Calculated properties

When Zr₄ScN (P-1) is calculated with r²SCAN, the cell length a is 5.604 Å, the unit cell dimension b is 6.205 Å and the unit cell dimension c is 7.756 Å.

We ran HSE06 on BiSrAsS₆ (P312) (remark: doubtful: the cell and its end members may not have kept one structure) and found that its enthalpy of mixing ΔH_mix from the P-31m end members SrBi₂S₆ and SrAs₂S₆ is 17.03 meV atom⁻¹.

We ran HSE06+D3(BJ) on a 2D sheet of YBr₃ (R-3) (layer count 2) and found that its calculated band gap is 5.3 eV.

When the (10-10) SnPtY surface (P-62m) (19.3 Å thick film) is calculated with r²SCAN, the density of states N(E) averaged over approximately E_F ± 0.2 eV is 0.424 states/eV per atom.